Computed values

C4H10N2O2 [No. 62], biaxially strained by +0.8% in the (100) plane by PBEsol+D3(BJ) → calculated min. direct gap 4.334 eV
NaBCl4 [No. 63] by DFT (LDA) → formation energy from the elements -1.44 eV atom⁻¹
Ge2Sb2Se5 [No. 164], ordering with P-3m1 symmetry, 14% of pairs unlike by DFT (LDA) → electronic density of states near the Fermi level (within about 0.4 eV) 0.195 states/eV per atom
CaPdO3 [P63/mmc], at 12 GPa by DFT (PBEsol) → cell volume per atom 11.4 A^3/atom
beta-O [R-3m], -2% biaxial strain in the (0001) plane by HSEsol (remark: doubtful) → hole effective mass (harmonic mean over directions) 4.580 m0
CuNb2Se6 [C2/m] by MVS → electronic density of states near the Fermi level (within about 0.2 eV) 0.418 states/eV per atom
Mg2SnSiN4 [No. 121], -0.5% strain applied along the [001] axis by DSH → photon energy at which the absorption coefficient reaches 10 μm⁻¹ 4.744 eV, reflectance at 589 nm 13.00 %, n(589 nm) 2.128, absorption index k at 589 nm 0.000, n(193 nm) 2.778, absorption index k at 193 nm 0.755
CsRbHgTe [No. 129] by hybrid DFT (HSE06) → calculated VBM–CBM gap 2.55 eV
CsMg2I5 [No. 5] by DFT (PBEsol) (remark: doubtful) → hole effective mass (harmonic mean over directions) 2.217 m0
La2LuAlO6 [No. 87] by DFT (r2SCAN) → average electron effective mass 0.73 m0
Ga5P2AsSb2 [No. 44] by r2SCAN+D3(BJ) → average electron effective mass 0.08 m0
RbTlAg2Te2 [No. 164] by DFT (r2SCAN) → average electron effective mass 0.10 m0
GdMnSi [No. 129], biaxially strained by -0.5% in the (100) plane by DFT (r2SCAN) → electronic density of states near the Fermi level (within about 0.2 eV) 0.601 states/eV per atom, spin polarisation in the vicinity of the Fermi level -26.93 %, largest atomic spin magnetic moment 6.931 μ_B
Zr3Mn2Pd [No. 123] by MACE-MPA-0 (machine-learned potential) (remark: without LO-TO splitting) → highest Γ-point phonon frequency 193 1/cm
PdO2F5 [No. 1], at p = 1 GPa by rev-vdW-DF2 (remark: doubtful) → n(589 nm) 1.708, absorption index k at 589 nm 1.585
InAlB2N4 [No. 156] by mBJ → hole effective mass (harmonic mean over directions) 0.782 m0, median optical transition energy 9.488 eV
C2ZnN2 [I-42d] by rVV10 (remark: doubtful: it relaxed to a cell whose proportions differ from the given one's by over 8%) → average electron effective mass 3.69 m0
Lu2Pt5Si2 [No. 123] by PET-OMat-S (machine-learned potential) → lowest zone-centre optic mode frequency (negative when imaginary) 66.39 1/cm
Cr2Ru [No. 227], at p = 3 GPa by DFT (r2SCAN) → electronic density of states near the Fermi level (within about 0.2 eV) 0.739 states/eV per atom
Sr2CoOsO6 [I4/m] by PBEsol+SOC → calculated VBM–CBM gap 0.00 eV
CdHgSTe [No. 156], biaxially strained by +0.5% in the (11-20) plane by Stillinger-Weber (force field) → lowest zone-centre optic mode frequency (negative when imaginary) 59.82 1/cm
In4NP2As [Pm], -3% biaxial strain in the (100) plane by PET-OMat-S (machine-learned potential) → energy relative to the unstrained structure 19.04 meV/atom, half-trace of the in-plane stress tensor (compression negative) -4.352 GPa
Cr3PtN [No. 115] by DFT (r2SCAN) → cell volume per atom 12.4 A^3/atom
MgPt4PdSb [P4/mmm], +1.5% biaxial strain in the (001) plane by SCAN → electronic density of states near the Fermi level (within about 0.2 eV) 0.391 states/eV per atom
InNaS [No. 166] by DFT (r2SCAN) → calculated VBM–CBM gap 0.00 eV
Zr4NiGa [No. 124], at p = 12 GPa by DFT (r2SCAN) → relative volume change -8.469 %
MoMnCo6 [No. 187] by MACE-MPA-0 (machine-learned potential) (remark: without LO-TO splitting) → highest Γ-point phonon frequency 236 1/cm
Mn3Cr3Ge2 [No. 155] by hybrid DFT (HSE06) → cell volume per atom 11.2 A^3/atom
Zr4Ta2SiC4 [C2/m], at 4 GPa by optB88-vdW → electronic density of states near the Fermi level (within about 0.4 eV) 0.333 states/eV per atom
PbReF6 [R-3] by DFT (PBEsol) → cell volume per atom 17.3 A^3/atom
Co2Ni12CuAg [Cmmm] by DFT (PBEsol) → formation energy from the elements 0.09 eV atom⁻¹
Nb4FeCu3 [No. 123] by DFT (PBEsol) → formation energy from the elements 0.07 eV atom⁻¹